DFT results

When gold substituting for gallium (AuGa) (5-fold site) in orthorhombic La2Cu4Ga3Sn in C222 (sublattice concentration 1/9) is calculated with GGA-PBEsol, the substitution energy is 0.25 eV. We ran SCAN+rVV10 on Hf substituting for Sc in Mg2ScBiO6 in R3 (1 in 7) (remark: doubtful: it includes the strain energy of another functional's geometry) and found that its substitution energy is -0.53 eV. We ran LDA on palladium substituting for aluminum (PdAl) in zinc-blende AlP in F-43m (sublattice concentration 1/27) (remark: doubtful: it includes the strain energy of another functional's geometry) and found that its substitution energy is 2.40 eV. When platinum substituting for iron (PtFe) in orthorhombic ScFeCo2Sb2 in Pmn2_1 (sublattice concentration 1/4) is calculated with MACE-MPA-0 (machine-learned potential), the substitution energy is -0.28 eV. We ran HSE06+D3(BJ) on Cl substituting for Se (site 3 of 7) in TiMo3Se7Te in P1 (1 in 14) and found that its substitution energy is 0.14 eV. When phosphorus substituting for selenium (PSe) in monoclinic PbSnSSe in P2_1/m (sublattice concentration 1/8) is calculated with HSE (remark: doubtful: it includes the strain energy of another functional's geometry), the substitution energy is 1.64 eV. When antimony substituting for sulfur (SbS) (next to 3 Sn) in monoclinic ZrSn3S4Se4 in C2/m (sublattice concentration 1/8) is calculated with mBEEF (remark: doubtful: it includes the strain energy of another functional's geometry), the substitution energy is 0.93 eV. When Ga substituting for Zn in La2PdZn in P21/m (1 in 8) is calculated with PET-OMat-S (machine-learned potential), the substitution energy is -0.48 eV. We ran PET-MAD-S 1.6 (machine-learned potential) on lead substituting for germanium (PbGe) in hexagonal LaRh6Ge3As in P-6m2 (sublattice concentration 1/9) and found that its substitution energy is 1.76 eV. We ran PET-MAD-S 1.6 (machine-learned potential) on zinc substituting for indium (ZnIn) in tetragonal In2Ga2AlAs5 in I-4m2 (sublattice concentration 1/6) and found that its substitution energy is 0.34 eV. When carbon substituting for nitrogen (CN) (site 4 of 6) in monoclinic AlB2N3 in Pm (sublattice concentration 1/36) is calculated with LDA (remark: doubtful: it includes the strain energy of another functional's geometry), the substitution energy is 4.86 eV. When vanadium substituting for silicon in C40 MoSi2 (sublattice concentration 1/18) is calculated with GGA-PBEsol, the substitution energy is 1.54 eV. When barium substituting for potassium (BaK) in elpasolite K2LiAlH6 (sublattice concentration 1/8) is calculated with vdW-DF3-opt2 (remark: doubtful), the substitution energy is 0.19 eV. When bromine substituting for sulfur (BrS) in hexagonal CsYbS2 in P6_3/mmc (sublattice concentration 1/16) is calculated with r²SCAN (remark: doubtful), the substitution energy is -1.46 eV. We ran optB88-vdW on sodium substituting for zirconium (NaZr) in orthorhombic ZrPd3Ge2 in Pmc2_1 (sublattice concentration 1/4) (remark: doubtful: it includes the strain energy of another functional's geometry) and found that its substitution energy is 1.23 eV. When Os substituting for Fe (next to 1 Fe, 7 Ru and 6 V) in V2Ru3Fe3 in R3m (1 in 12) is calculated with r²SCAN (remark: doubtful), the substitution energy is 1.70 eV.